the gas-phase addition MoOCl3 + Si2H6 → Mo(SiH3O)(SiH3)Cl3 was studied in ωB97M-V//ωB97X-D3(BJ) (remark: not checked against measurements), where its reaction enthalpy at 298 K equals -64.5 kJ/mol, its Gibbs energy of reaction at 100 °C and 1 bar equals -5.3 kJ/mol, its Gibbs energy of reaction at 200 °C and 1 bar equals 11.7 kJ/mol, its Gibbs energy of reaction at 300 °C and 1 bar equals 28.6 kJ/mol and its Gibbs energy of reaction at 400 °C and 1 bar equals 45.5 kJ/mol.
Br + Al(CH3)2Cl → HBr + Al(CH2)(CH3)Cl (abstraction, gas phase) was studied in ωB97M-V//ωB97X-D3(BJ), where its reaction enthalpy at 298 K equals 55.7 kJ/mol, its Gibbs energy of reaction at 100 °C and 1 bar equals 46.7 kJ/mol, its Gibbs energy of reaction at 200 °C and 1 bar equals 43.7 kJ/mol, its Gibbs energy of reaction at 300 °C and 1 bar equals 40.5 kJ/mol and its Gibbs energy of reaction at 400 °C and 1 bar equals 37.2 kJ/mol.
the gas-phase oxidative addition Rh(Me-amd)(CO) + PH3 → RhH(Me-amd)(PH2)(CO) (Me-amd: N,N'-dimethylacetamidinate) was studied in r²SCAN-D4//ωB97X-D3(BJ) (remark: the same calculation in ωB97M-V missed its lab check on transition metals' reaction enthalpies; the bond is only partly broken in the product), where its reaction enthalpy at 298 K equals -151.7 kJ/mol.
Within PBE0-D3(BJ)//ωB97X-D3(BJ), the gas-phase ligand exchange Hf(N(CH3)2)3Cp + Al(CH3)3 → Hf(N(CH3)2)2(CH3)Cp + Al(N(CH3)2)(CH3)2 (remark: not checked against measurements) is found to have a reaction enthalpy at 298 K of 1.5 kJ/mol.
Within r²SCAN-D4//ωB97X-D3(BJ), the protonolysis reaction SnCl4(g) + CH3SH(g) → Sn(CH3S)Cl3(g) + HCl(g) is found to have a reaction enthalpy at 298 K of 10.5 kJ/mol.
Within PBE0-D3(BJ)//ωB97X-D3(BJ), the gas-phase ligand exchange MoF5 + AlI3 → MoF4I + AlFI2 (remark: not checked against measurements) is found to have a reaction enthalpy at 298 K of -37.4 kJ/mol.
the gas-phase protolysis In(CH3)2Cl + HCl → In(CH3)Cl2 + CH4 was studied in r²SCAN-D4//ωB97X-D3(BJ), where its reaction enthalpy at 298 K equals -135.0 kJ/mol.
the vapor-phase reaction Cp₂WH₂ + SiCl4 ⟶ Cp₂W(H)Cl + SiHCl3 was studied in ωB97M-V//ωB97X-D3(BJ) (remark: not checked against measurements), where its reaction enthalpy at 298 K equals 22.1 kJ/mol, its Gibbs energy of reaction at 100 °C and 1 bar equals 16.1 kJ/mol, its Gibbs energy of reaction at 200 °C and 1 bar equals 14.6 kJ/mol, its Gibbs energy of reaction at 300 °C and 1 bar equals 13.2 kJ/mol and its Gibbs energy of reaction at 400 °C and 1 bar equals 11.9 kJ/mol.
Within PW6B95-D3(BJ)//ωB97X-D3(BJ), the gas-phase ligand exchange Rh(Me-amd)(CO)2 + SiH2Cl2 → RhCl(CO)2 + SiH2ClN(C(CH3)(NCH3))(CH3) (Me-amd: N,N'-dimethylacetamidinate) (remark: not checked against measurements) is found to have a reaction enthalpy at 298 K of 52.4 kJ/mol.
Within ωB97M-V//ωB97X-D3(BJ), the protonolysis reaction ScClF2(g) + HF(g) → ScF3(g) + HCl(g) (remark: this method missed its lab check on transition metals' reaction enthalpies) is found to have a reaction enthalpy at 298 K of -16.9 kJ/mol, a Gibbs energy of reaction at 100 °C and 1 bar of -14.4 kJ/mol, a Gibbs energy of reaction at 200 °C and 1 bar of -13.8 kJ/mol, a Gibbs energy of reaction at 300 °C and 1 bar of -13.2 kJ/mol and a Gibbs energy of reaction at 400 °C and 1 bar of -12.6 kJ/mol.
Within r²SCAN-D4//ωB97X-D3(BJ), the gas-phase protolysis MoH(O)2I + H2 → MoH2(O)2 + HI (remark: the same calculation in ωB97M-V missed its lab check on transition metals' reaction enthalpies) is found to have a reaction enthalpy at 298 K of 147.6 kJ/mol.
the gas-phase ligand exchange SiH2I2 + Ga(CH3)3 → SiHI2CH3 + GaH(CH3)2 was studied in ωB97M-V//ωB97X-D3(BJ) (remark: not checked against measurements), where its reaction enthalpy at 298 K equals -25.4 kJ/mol, its Gibbs energy of reaction at 100 °C and 1 bar equals -26.7 kJ/mol, its Gibbs energy of reaction at 200 °C and 1 bar equals -27.4 kJ/mol, its Gibbs energy of reaction at 300 °C and 1 bar equals -28.3 kJ/mol and its Gibbs energy of reaction at 400 °C and 1 bar equals -29.2 kJ/mol.
Within PBE0-D3(BJ)//ωB97X-D3(BJ), the gas-phase oxidative addition Ru(C2H5)Cp(CO) + PH3 → RuH(C2H5)(PH2)Cp(CO) (remark: the same calculation in ωB97M-V missed its lab check on transition metals' reaction enthalpies) is found to have a reaction enthalpy at 298 K of -42.2 kJ/mol.
the gas-phase ligand exchange Ti(CH3)2Cp2 + SiH2Cl2 → Ti(CH3)Cp2Cl + SiH2ClCH3 was studied in PBE0-D3(BJ)//ωB97X-D3(BJ) (remark: not checked against measurements), where its reaction enthalpy at 298 K equals -102.9 kJ/mol.
the gas-phase reaction HfCl4 + B(OH)(OSiH3)2 → Hf(OB(OSiH3)2)Cl3 + HCl (second reactant: a molecular model of boron's hydroxyl; surface modeled: silica) was studied in PW6B95-D3(BJ)//ωB97X-D3(BJ) (remark: not checked against measurements; the new group bends back onto the metal, which a surface may not allow), where its reaction enthalpy at 298 K equals -0.4 kJ/mol.
Within r²SCAN-D4//ωB97X-D3(BJ), the gas-phase ligand-exchange reaction MoH2Cl2 + SiH4 → MoH3Cl + SiH3Cl (remark: not checked against measurements) is found to have a reaction enthalpy at 298 K of 68.4 kJ/mol.
the gas-phase silylation HfF4 + SiHCl3 → Hf(SiCl3)F3 + HF was studied in ωB97M-V//ωB97X-D3(BJ) (remark: not checked against measurements; an atom bridges the metal and another atom in the product), where its reaction enthalpy at 298 K equals 217.2 kJ/mol, its Gibbs energy of reaction at 100 °C and 1 bar equals 218.6 kJ/mol, its Gibbs energy of reaction at 200 °C and 1 bar equals 220.0 kJ/mol, its Gibbs energy of reaction at 300 °C and 1 bar equals 221.3 kJ/mol and its Gibbs energy of reaction at 400 °C and 1 bar equals 222.6 kJ/mol.
the protolytic cleavage of a ligand from ZrCl4 by CH3C(O)OH yielding Zr(CH3C(O)O)Cl3 and HCl in the gas phase was studied in ωB97M-V//ωB97X-D3(BJ) (remark: this method missed its lab check on transition metals' reaction enthalpies), where its reaction enthalpy at 298 K equals -16.7 kJ/mol, its Gibbs energy of reaction at 100 °C and 1 bar equals -12.2 kJ/mol, its Gibbs energy of reaction at 200 °C and 1 bar equals -10.6 kJ/mol, its Gibbs energy of reaction at 300 °C and 1 bar equals -9.1 kJ/mol and its Gibbs energy of reaction at 400 °C and 1 bar equals -7.6 kJ/mol.
the gas-phase ligand exchange SnH2(CH3)2 + BH3 → SnH3(CH3) + BH2CH3 was studied in r²SCAN-D4//ωB97X-D3(BJ) (remark: not checked against measurements), where its reaction enthalpy at 298 K equals -37.5 kJ/mol.
Within ωB97M-V//ωB97X-D3(BJ), the gas-phase reaction Hf(MeCp)2(CH3)2 + SiF(OH)(OSiH3)2 → Hf(OSiF(OSiH3)2)(MeCp)2(CH3) + CH4 (second reactant: a molecular model of a silanol beside a fluoride; surface modeled: silica) (remark: not checked against measurements) is found to have a reaction enthalpy at 298 K of -217.0 kJ/mol, a Gibbs energy of reaction at 100 °C and 1 bar of -188.4 kJ/mol, a Gibbs energy of reaction at 200 °C and 1 bar of -179.7 kJ/mol, a Gibbs energy of reaction at 300 °C and 1 bar of -170.7 kJ/mol and a Gibbs energy of reaction at 400 °C and 1 bar of -161.4 kJ/mol.
Within ωB97M-V//ωB97X-D3(BJ), the gas-phase abstraction Ru(EtCp)2 + F → Ru(cyclo[C(CHCH3)CHCHCHCH])(EtCp) + HF (remark: this method missed its lab check on transition metals' reaction enthalpies) is found to have a reaction enthalpy at 298 K of -181.7 kJ/mol, a Gibbs energy of reaction at 100 °C and 1 bar of -194.2 kJ/mol, a Gibbs energy of reaction at 200 °C and 1 bar of -197.7 kJ/mol, a Gibbs energy of reaction at 300 °C and 1 bar of -201.1 kJ/mol and a Gibbs energy of reaction at 400 °C and 1 bar of -204.6 kJ/mol.
the gas-phase ligand-exchange reaction NbH2F3 + AlH3 → NbH3F2 + AlH2F was studied in ωB97M-V//ωB97X-D3(BJ) (remark: not checked against measurements), where its reaction enthalpy at 298 K equals -65.2 kJ/mol, its Gibbs energy of reaction at 100 °C and 1 bar equals -70.2 kJ/mol, its Gibbs energy of reaction at 200 °C and 1 bar equals -71.6 kJ/mol, its Gibbs energy of reaction at 300 °C and 1 bar equals -73.0 kJ/mol and its Gibbs energy of reaction at 400 °C and 1 bar equals -74.3 kJ/mol.
Within PW6B95-D3(BJ)//ωB97X-D3(BJ) (ωB97X-V for some structures), the gas-phase reaction Ru(cymene) + Si(OH)(NH2)3 → RuH(OSi(NH2)3)(cymene) (second reactant: a molecular model of a silanol on nitride; surface modeled: silicon nitride; cymene: p-cymene) (remark: not checked against measurements; the new group bends back onto the metal, which a surface may not allow) is found to have a reaction enthalpy at 298 K of -235.2 kJ/mol.
F + Al(CH3)3 → HF + Al(CH2)(CH3)2 (abstraction, gas phase) was studied in PBE0-D3(BJ)//ωB97X-D3(BJ), where its reaction enthalpy at 298 K equals -149.7 kJ/mol.
Within PBE0-D3(BJ)//ωB97X-D3(BJ), the gas-phase protolysis GeCl4 + CH3CH(CH3)OH → GeCl3OCH(CH3)2 + HCl is found to have a reaction enthalpy at 298 K of 18.2 kJ/mol.
Within PW6B95-D3(BJ)//ωB97X-D3(BJ), the protonolysis reaction SiH2I2(g) + (CH3)3CNH2(g) → SiH2INHC(CH3)3(g) + HI(g) is found to have a reaction enthalpy at 298 K of 9.6 kJ/mol.
the protonolysis reaction Hf(CH3O)4(g) + CH3CH2OH(g) → Hf(CH3CH2O)(CH3O)3(g) + CH3OH(g) was studied in ωB97M-V//ωB97X-D3(BJ) (remark: this method missed its lab check on transition metals' reaction enthalpies), where its reaction enthalpy at 298 K equals -0.6 kJ/mol, its Gibbs energy of reaction at 100 °C and 1 bar equals -3.7 kJ/mol, its Gibbs energy of reaction at 200 °C and 1 bar equals -4.5 kJ/mol, its Gibbs energy of reaction at 300 °C and 1 bar equals -5.4 kJ/mol and its Gibbs energy of reaction at 400 °C and 1 bar equals -6.2 kJ/mol.
Within PBE0-D3(BJ)//ωB97X-D3(BJ), the gas-phase protolysis WO(NH2)F3 + NH3 → WO(NH2)2F2 + HF (remark: the same calculation in ωB97M-V missed its lab check on transition metals' reaction enthalpies) is found to have a reaction enthalpy at 298 K of 38.4 kJ/mol.
the protonolysis reaction Hf(OH)3I(g) + H2O(g) → Hf(OH)4(g) + HI(g) was studied in PBE0-D3(BJ)//ωB97X-D3(BJ) (remark: the same calculation in ωB97M-V missed its lab check on transition metals' reaction enthalpies), where its reaction enthalpy at 298 K equals 34.0 kJ/mol.
Within r²SCAN-D4//ωB97X-D3(BJ), the gas-phase protolysis Cu(dmap)2 + HCOOH → Cu(HCOO)(dmap) + Hdmap (Hdmap: 1-dimethylamino-2-propanol, dmap: 1-dimethylamino-2-propoxide) (remark: the same calculation in ωB97M-V missed its lab check on transition metals' reaction enthalpies) is found to have a reaction enthalpy at 298 K of 10.6 kJ/mol.
Within ωB97M-V//ωB97X-D3(BJ), the protonolysis reaction Sn(CH3)4(g) + PH3(g) → Sn(CH3)3(PH2)(g) + CH4(g) is found to have a reaction enthalpy at 298 K of -55.9 kJ/mol, a Gibbs energy of reaction at 100 °C and 1 bar of -58.9 kJ/mol, a Gibbs energy of reaction at 200 °C and 1 bar of -59.5 kJ/mol, a Gibbs energy of reaction at 300 °C and 1 bar of -60.0 kJ/mol and a Gibbs energy of reaction at 400 °C and 1 bar of -60.5 kJ/mol.
the gas-phase protolysis InF3 + HN(CH3)2 → In(N(CH3)2)F2 + HF was studied in CCSD(T)//ωB97X-D3(BJ), where its reaction enthalpy at 298 K equals 17.3 kJ/mol.